DFT results

* monoclinic ZrO$_{2}$ in P2$_{1}$/c, Ga-for-Zr substitution paired with an O vacancy defect, charge +2, spin 1/2, on the O site with 3 Zr at a mean 2.09 Å, about C1 symmetry, nucleus: O with 1 Ga at 1.92 Å and 2 Zr at 2.07 to 2.20 Å, 2.57 Å from the atom with the most spin: PBEsol on HSE06 geometries isotropic part of the ¹⁷O hyperfine tensor -12.6 MHz, ¹⁷O dipolar hyperfine coupling T (A∥ = a$_{iso}$ + 2T) -19.2 MHz, e²qQ/h for ¹⁷O -3.21 MHz, integrated spin magnetization in the atom's Voronoi volume 0.122 electrons